* Zr2VS4Te2, Bi substituting for Te (next to 2 V and 1 Zr) in a sheet, 1 in 6: HSE (remark: doubtful: it includes the strain energy of another functional's geometry) substitution energy 0.61 eV
* La₆Ir₂CoAu in R3, no. 146, silver at the iridium position (AgIr) (next to 1 Au and 6 La), substitution level 1/6: GGA-PBEsol substitution energy 1.26 eV
* In₅Ga₂As₂Sb₅ in Cm, no. 8, magnesium at the indium position (MgIn) (site 3 of 5), substitution level 1/15: HSE substitution energy 0.31 eV
* triclinic CaSi₂O₅, vanadium at the silicon position (site 5 of 5), substitution level 1/8: MS1 (remark: doubtful: it includes the strain energy of another functional's geometry) substitution energy 1.74 eV
* K₂SrBe₂F₈ in R3̄m, no. 166, gallium at the beryllium position (GaBe), substitution level 1/8: GGA-PBEsol substitution energy 5.05 eV
* BaCu2Sb2Se6 in P-1, Bi substituting for Se (next to 1 Cu and 2 Sb), 1 in 18: GGA-PBEsol substitution energy 1.06 eV
* cubic Laves phase PuRh₂, palladium at the rhodium position (PdRh), substitution level 1/16: TM (remark: doubtful: it includes the strain energy of another functional's geometry) substitution energy -0.04 eV
* Sr₂Ti₃O₈ in C2/m, no. 12, indium at the titanium position (InTi) (site 2 of 2), substitution level 1/6: r²SCAN substitution energy 7.10 eV